Calculated properties

Task: estimate the G0W0@ωB97X-D3(BJ)//ωB97X-D3(BJ) result for gaseous GaCl3(NCMe) (name: (acetonitrile)trichlorogallium) (remark: not checked against measurements).
Answer: binding energy of occupied level 14 counted down from the HOMO, degenerate levels counted once 27.2 eV and binding energy of occupied level 15 counted down from the HOMO, degenerate levels counted once 31.0 eV

Q: What does HSE06 ΔSCF on r2SCAN+rVV10 geometries give for a surface Zn atom (bonded to 4 O; 1.1 Å below the adsorbate-free surface's top heavy atom; one of 3 alike) beside reacted AlCl3 (split into AlCl2 (on O and Zn) and Cl (on Zn)) on (0001)-oriented wurtzite-phase ZnO, surface-hydroxylated to 5.6 bridging OH groups/nm² (0.92 nm⁻² coverage) (remark: its lab check passed, but had no case like this; the slab has an unscreened polarization field; the slab's own field lowers the top's lines by roughly 0.2 eV against the substrate's; its calibration, in a metal, may not carry over; other products may be lower)?
A: The E$_B$(Zn 2p3/2) (adsorbate-free surface E$_{vac}$ = 0, calibrated to one experimental line) is 1024.56 eV.

Q: What does rev-vdW-DF2 give for an ordered monolayer of the thiol C11H24S (R-SH → RS* + ½ H2, R = undecyl) on bare Ir(111) substrate (grafting density 5.24 molecules/nm², 1 per simulation cell) (remark: this kind of calculation missed its lab check; such tilts were far too large)?
A: The chain tilt θ$_t$ away from the perpendicular to the surface is 3 deg.

Task: estimate the DD-PBE0 on HSE06 geometries result for the yttrium–oxygen complex ($\mathrm{Y_{Al}}$–$\mathrm{O_{i}}$) in alpha-alumina (+1 charge state, S = 1/2, symmetry close to C1).
Answer: total spin population on the Al atoms 0.00 electrons, total spin population on the O atoms 1.01 electrons and total spin population on the Y atoms -0.01 electrons

Q: What does rev-vdW-DF2 give for Al(CH$_3$)$_2$Cl on the Al-precovered (15.8 atoms nm⁻²), Al/Rh-terminated RhAl(110) surface (A = 1.01 nm²)?
A: The nearest-neighbor distance from adsorbate Al to surface Al is 2.78 Å, the d$_{min}$(Cl–Al), adsorbate Cl to surface Al is 2.30 Å, the maximum Al-C bond length within the adsorbate is 1.98 Å and the r(Al–Cl) within the adsorbate is 2.42 Å.

Q: What does ωB97X-D3(BJ) give for the gas-phase formation of Ni(CH$_2$CHCH$_2$)I and CH$_3$CHCH$_2$ from Ni(CH$_2$CHCH$_2$)$_2$ and HI by protonolysis?
A: The entropy change from separated reactants to the transition state on the singlet potential energy surface at 298 K and 1 bar is -139.3 J/(mol K) and the ΔE$_{ZPE}$ (singlet TS minus separated reactants) is 4.0 kJ/mol.

Task: estimate the r²SCAN result for an O atom (bonded to 2 Ga and 1 Zn; 2.65 Å from the defect) at an O vacancy holding two H (charge 0; as two H on metals; the missing O was bonded to 3 Ga; nearest metals Ga at 1.8 Å, Ga at 2.1 Å, Ga at 2.2 Å, Zn at 3.4 Å and Ga at 3.5 Å) in amorphous Ga-Zn oxide (Ga:Zn = 2:1) (remark: such values missed their lab check; a learned potential made the glass).
Answer: ¹⁷O quadrupole coupling constant (C_Q) 5.40 MHz and η$_Q$ 0.16

Task: estimate the HSE06 result for an As dangling bond (backed by two Ga and one In) with added OH near the interface of Al2O3 on In0.5Ga0.5As(110) (0.6 Å into the In$_{0.5}$Ga$_{0.5}$As from interface 1, its upper (110) face against Al$_2$O$_3$) (remark: one site in one model; the passivant doesn't stay bonded at the defect; the defect moves or rebonds away from this site; its depth differs with its charge).
Answer: M$_{tot}$ (spin) for charge state -2 0.00 μB

Q: What does LAK + Landauer transport give for Ta replacing Al at the Σ = 11 (113)[1$\bar{1}$0] symmetrical tilt grain boundary in Cu3Au-type Al$_3$Sc (boundary loaded with 1.81 solute atoms per nm²) (remark: the same calculation in r2SCAN missed its lab check on pure metals' clean boundaries; may not be converged)?
A: The increase in resistance-area product over the clean boundary is 0 fΩ m², the AR is 1.78 fΩ m², the average probability of electron reflection is 50.4 % and the conductance per area from the Landauer formula is 0.2832 ×10¹⁵ S/m².

Task: estimate the harmonic transition-state theory on r2SCAN+rVV10//rev-vdW-DF2 result for the surface step CH$_2$CHCH$_2$* → CH$_2$CHCH* + H* on the Si-terminated (011) facet of MnP-structured RhSi (axis convention b < a < c) at 10.1 Si/nm² precoverage (A = 1.58 nm²) (remark: the same calculation in rev-vdW-DF2 missed its lab check on clean surfaces' barriers; the surface itself rearranges; the search may have missed a lower arrangement of the layer).
Answer: base-10 logarithm of the per-site reverse rate constant in s⁻¹ at 300 °C and unit coverages -4.8

Q: What does r2SCAN+rVV10//rev-vdW-DF2 give for the reaction Me-amd* → CH3NC(CH3)NCH2* + H* on Ru(10-15) precovered with 17.7 Si per nm² (1.35 nm² cell, Me-amd: N,N'-dimethylacetamidinate) (remark: not checked against measurements; the surface itself rearranges; the layer rearranges into a lower form than its reference; an adsorbed state may be short-lived; the layer is metastable)?
A: The reaction energy at infinite separation of the adsorbed species is -0.38 eV.

Task: estimate the LDA result for tetragonal (P42/nmc) Hf0.5Zr0.5O2 with Sc on 9.38% of the cation sites and P on 9.38% of the cation sites (stress-free, one quasi-random Hf13Zr13Sc3P3O64 cell) (remark: not checked against measurements; the tetragonal cell is distorted, and is tetragonal only on average).
Answer: shortest lattice parameter of the pseudocubic cell 4.984 Å, intermediate pseudocubic lattice constant 5.059 Å and largest pseudocubic lattice parameter 5.104 Å

Task: estimate the B3LYP-D4/C-PCM result for the second transition state for Ga–O bond cleavage in Ga(OH)$_2$(H$_2$O)-OGa(OH)$_2$(H$_2$O) (Ga$_2$O$_3$ cluster model) by H$_2$SO$_4$ in aqueous solution (3 further explicit waters, etchant at 1 mol/L, its parts already together, a path on which the metal first binds the new group; at this point: Ga-O breaks and H transfer).
Answer: gallium–oxygen separation along the bond to the leaving group 3.146 Å and magnitude of the unstable-mode frequency 54 1/cm

Task: estimate the HSE06-D3(BJ)//r2SCAN+rVV10 result for the reaction Si-N-H* + Ti(NMe2)4 → Si-N-Ti(NMe2)3* + HNMe2 (next cycle's ligand exchange; following N-H* + SiCl4 → N-SiCl3* + HCl and then N-SiCl3* + NH3 → N-SiCl2(NH2)* + HCl and then N-SiCl2(NH2)* + NH3 → N-SiCl(NH2)2* + HCl and then N-SiCl(NH2)2* + NH3 → N-Si(NH2)3* + HCl; the grafted Si is bonded to one NH of the surface) on (0001) face of β-Si$_3$N$_4$ bearing 6.0 NH$_2$ and 6.0 NH per 100 Å² (simulation cell of area 1.50 nm²) (remark: not checked against measurements; includes a rearrangement after desorption).
Answer: energy required to desorb the gaseous product -0.27 eV

Task: estimate the r2SCAN+rVV10 result for 2H-MoTe$_2$:Os (P63/mmc, [Os] = 5.4×10²⁰ cm⁻³, 4.17% of Mo sites) (bulk layered crystal, periodic array of neutral dopants, at the undoped r2SCAN+rVV10 lattice, site symmetry mm2) (remark: not checked against measurements).
Answer: c-axis strain ε$_c$ for an unconstrained cell -0.098 %, in-plane lattice strain (⊥ c) on relaxing the cell 0.101 %, fractional lattice constant change divided by dopant number density 0.64 Å³ and calculated energy gap change attributable purely to doping-induced lattice strain -0.008 eV

Task: estimate the HSE06 result for the hafnium–oxygen complex ($\mathrm{Hf_{La}}$–$\mathrm{O_{i}}$) in hexagonal lanthanum oxide (charge +2, spin 1/2, about C1 symmetry, nucleus: O with 1 O at 2.43 Å and 5 La at 2.65 to 2.77 Å, with the most spin).
Answer: p contribution to the site's PAW-sphere spin magnetisation 0.592 electrons

Task: estimate the r2SCAN+rVV10 result for OH on the α-cristobalite SiO$_2$(101) facet with 4.9 NH$_2$ moieties per nm² (undissociated, 0.61 molecules/nm²) (remark: not checked against measurements; the surface is metastable, as it has a lower form; at best metastable, as a reacted form is lower in r2SCAN+rVV10).
Answer: E$_{ad}$ (negative values indicate attraction to the surface) -0.68 eV

Task: estimate the r²SCAN result for an O atom (bonded to 3 In and 1 Ga; 3.69 Å from the defect) at interstitial H (charge +1; as a hydroxyl; nearest metals In at 2.4 Å, In at 2.6 Å, Ga at 3.0 Å, In at 3.1 Å and In at 3.3 Å) in amorphous In-Ga-Zn oxide (In:Ga:Zn = 3:2:1) (remark: not checked against measurements; a learned potential made the glass; without the cell's charged background, about 0.2 eV higher per unit of positive charge; with the core hole its sign may differ).
Answer: initial-state oxygen 1s core-electron binding energy minus its mean value in the film without defects -0.24 eV and initial-state O 1s core-level binding energy shift relative to the same atom in the defect-free structure -0.01 eV

Q: What does PBEsol ΔSCF on r2SCAN+rVV10 geometries give for a B atom (bonded to 3 Cl, and to N of the surface) of intact adsorbed BCl3 on structurally distorted (100)-oriented cubic TaN with a bare surface (0.65 nm⁻² coverage) (remark: its lab check passed, but had no case like this; the thin slab distorts; the surface is metastable, as it has a lower form; the slab is probably too thin, so it may be 0.4 eV off; a bond of the surface opens)?
A: The E$_B$(B 1s) (E$_F$ = 0, calibrated to one experimental line) is 192.99 eV.

Task: estimate the HISS result for As on Si's site next to interstitial N in diamond cubic Si [Fd-3m] (net spin 0 μB at charge +2 and 1 μB at charge +1) (remark: one charge is never the lowest (negative U); the pair isn't bound at some charges; other motions may carry the capture; such barriers missed their lab check, and real ones can be far lower).
Answer: Marcus barrier for electron capture in charge state +2 1.52 eV

Q: What does G0W0@ωB97X-D3(BJ)//ωB97X-D3(BJ) give for gaseous S(O)H2 (name: dihydridooxosulfur)?
A: The binding energy of occupied level 1 counted down from the HOMO, degenerate levels counted once is 10.2 eV, the binding energy of occupied level 2 counted down from the HOMO, degenerate levels counted once is 11.4 eV, the binding energy of occupied level 3 counted down from the HOMO, degenerate levels counted once is 14.3 eV, the binding energy of occupied level 4 counted down from the HOMO, degenerate levels counted once is 15.9 eV and the binding energy of occupied level 5 counted down from the HOMO, degenerate levels counted once is 16.9 eV.

Q: What does r²SCAN give for a Ga atom (bonded to 4 O; to 5 O without the defect; 2.05 Å from the defect) at an O vacancy (charge 0; the missing O was bonded to 3 Ga; nearest metals Ga at 1.6 Å, Ga at 1.8 Å, Ga at 2.1 Å, Ga at 3.1 Å and Ga at 3.3 Å) in Ga$_2$O$_3$ in the amorphous state (remark: not checked against measurements; a learned potential made the glass; with the core hole its sign may differ)?
A: The initial-state gallium 1s core-electron binding energy minus its mean value in the film without defects is 0.31 eV and the initial-state Ga 1s core-level binding energy shift relative to the same atom in the defect-free structure is 0.52 eV.

Q: What does RPBE//rev-vdW-DF2 give for NH2NH adsorbed on Rh(111) precovered with 1.9 (Cp) per nm² (1.57 nm² cell) (remark: the same calculation in rev-vdW-DF2 missed its lab check on clean surfaces; the clean surface's cell may differ in width)?
A: The ΔE$_{ads}$ relative to the clean surface (positive = weaker adsorption) is 0.41 eV.

Task: estimate the r2SCAN ΔSCF on r2SCAN+rVV10 geometries result for an N atom (in C10H31N5Ta; bonded to H, 2 C and Ta) of reacted Ta(NMe2)5 (turned into C10H31N5Ta (with H from the slab, on O)) on hydroxylated (001) surface of anatase TiO$_2$ with 4.7 terminal OH groups per nm² (0.78 nm⁻² coverage) (remark: its lab check passed, but had no case like this; the real surface's full reconstruction is left out; other products may be lower).
Answer: E$_B$(N 1s) (adsorbate-free surface E$_{vac}$ = 0, calibrated to one experimental line) 404.93 eV